Simulation summary

## cobalt dioxide (CoO2) (Ima2)
r²SCAN+U results
largest altermagnetic band splitting: 0.26 eV
mean altermagnetic band splitting: 0.042 eV
E(lowest non-altermagnetic order) − E(lowest altermagnetic order): 365.0 meV per magnetic atom

## SbAsO3 (Pna21)
r2SCAN results
ΔE_f: -1.31 eV per atom

## Sr2FeAsO6 (Fm-3m)
r2SCAN results
ρ: 5.86 g/cc
formation energy with respect to competing phases: 75 meV/atom
crystal binding energy relative to isolated atoms: 5.13 eV per atom

## Mo3O8Cl2 (P1)
a learned potential, harmonic, on a structure that the potential relaxed and DFT didn't results
frequency of the softest zone-centre optic mode with a machine-learning interatomic potential (negative when imaginary): 34 1/cm
maximum phonon frequency at Γ from a machine-learned interatomic potential (no NAC): 1026 1/cm
MLIP-predicted frequency of the softest cell-doubling mode (negative for an unstable mode): -88 1/cm
MLIP minimum phonon frequency ω_min (negative if imaginary, otherwise 0): -88 1/cm
highest phonon frequency from a machine-learned interatomic potential: 1036 1/cm